When the interface of LaScO3 with La0.5Bi0.5LuO3, strained to La0.5Bi0.5LuO3 (001) is calculated with a dielectric-dependent hybrid + spin-orbit coupling, the ΔEv (LaScO3 relative to La0.5Bi0.5LuO3) is -0.657 eV, the theoretical band gap Eg of LaScO3 is 5.95 eV and the theoretical band gap Eg of La0.5Bi0.5LuO3 is 3.99 eV.

We ran r²SCAN with HSE06 band edges on the Si(001)/RhGe interface and found that its Schottky barrier height for electrons is 0.579 eV and its Schottky barrier height for holes is 0.540 eV.

When a bilayer with HfSSe on top of MoSeS is calculated with r²SCAN+rVV10, the Eb is 15.6 meV/Å^2, the vdW gap width is 3.42 Å and the interlayer dipole step is -0.00905 eV.

We ran r²SCAN+rVV10 on Sn(100) on Ti-ended Ti2SC(0001) (211 MAX structure) and found that its separation work is 3.34 J/m2, its interfacial work of adhesion (bounded above by 2γ of the metal) is 1.19 J/m2, its contact angle θ is 0 ° and its interfacial spacing d is 2.30 Å.

When cubic CeO2(111)/rhombohedral Sb2Te3(0001) is calculated with r²SCAN+rVV10 with HSE06 band edges, the ΔEv (CeO2 relative to Sb2Te3) is -2.61 eV and the ΔEc (CeO2 relative to Sb2Te3) is 0.659 eV.

When a Heusler Co2FeGa(111)/hexagonal Mg(0001) junction is calculated with r²SCAN+rVV10, the ideal work of separation (W_sep) is 2.72 J/m2, the minimum interfacial distance is 2.47 Å and the contact potential across the interface is 0.609 eV.

When the Ta(110)/LaScO3(001) (orthorhombic perovskite structure) interface is calculated with r²SCAN+rVV10, the interfacial spacing d is 1.85 Å.

We ran r²SCAN+rVV10 on Fm-3m Mg2Si(111) on Fm-3m BaO(100) and found that its ideal work of separation (W_sep) is 0.988 J/m2, its minimum interfacial distance is 1.95 Å and its dipole potential step across the interface is 2.28 eV.